C₄H₁₂F₄O₂Se₂Sn₂ in P-1 by rVV10 -> volume 11.9 Å³ per atom